Computed values

With DFT-r2SCAN, we obtain for HfCsF5 in #62 a heat of formation of -3.82 eV per atom. Calculations on Lu7Pd3 in P63mc (no spin) with DFT-r2SCAN yield a heat of formation of -0.56 eV per atom. Calculations on Bi2TeI in #166 with optB86b-vdW yield a heat of formation of -0.26 eV per atom. Calculations on CaLa2GeCl4 in P-3m1 with r2SCAN+rVV10 yield a heat of formation of -2.28 eV per atom.